Simulation summary

| Compound | Space group | Case | Method | Calculated band gap [eV] | experimental value |
|---|---|---|---|---|---|
| Mg2SiO4 (magnesium orthosilicate) | P-3m1 | ε_biax = +3% in the (10-10) plane | GGA-PBEsol | 4.34 | unstrained Mg2SiO4 (forsterite, Pnma): band gap 8.7 eV (300 K, normal-incidence specular reflectance) |
| zinc blende GeSi | F-43m | - | GW (G₀W₀@PBE) | 1.02 | Si0.5Ge0.5 (alloy, amorphous): optical gap 1.43 eV (film, hydrogenated a-Si,Ge:H, about 50 at.% Ge, magnetron sputtered, Tauc plot) |